{"compound": "cubic CdPb3S4", "space_group": "Pm-3m, #221", "method": "DFT (PBEsol)", "remark": "doubtful: the cell and its end members may not have kept one structure", "energy relative to the composition-weighted average of PbS and CdS in their Fm-3m forms [meV atom⁻¹]": 51.44}